DFT results

## Mo3WSe2S6 (P-6m2)
r²SCAN+rVV10 results
n(W 5d) per atom summed over filled states: 4.9
n(Mo 4d) per atom summed over filled states: 5.2
occupied Mo 4d band center relative to the valence band maximum: -3.48 eV
n(Se 4p) per atom summed over filled states: 4.2
occupied Se 4p band center relative to the valence band maximum: -3.39 eV
n(S 3p) per atom summed over filled states: 4.3

## ZnRh6V5 (Immm)
r2SCAN results
magnetization M: 0.00 Bohr magnetons per atom